DSH predicts that Zn₂GeSiP₄ in I4̄, tetragonal has a calculated band-gap energy of 1.9 eV.